At the HSE06-D3(BJ) on r2SCAN+rVV10 geometries level, a two-layer MoSSe stack with atomic planes S, Mo, Se, Se, Mo, S from bottom to top, in the intermediate stacking halfway between AbA BcB and AbA CaC (under a vertical pressure of 2 GPa, sites lettered from the bottom, anions in capitals) (remark: not checked against measurements; sensitive to the layer spacing, which this method didn't relax) shows a stacking energy (enthalpy) relative to AbA BcB of 39.33 meV per unit cell.